DFT results

We ran PBEsol on perovskite BaZrO3 with 2 Er for Zr and 1 O vacancy in 8 formula units (lowest arrangement found, stress-free, space group Pmm2, pseudocubic axes a ≤ b ≤ c) (remark: not checked against measurements; includes local shifts around the defects) and found that its site-averaged Zr polar displacement δa is 0.000 Å, its b component of the average Zr polar displacement is 0.025 Å and its mean Zr polar displacement along the c axis is 0.000 Å.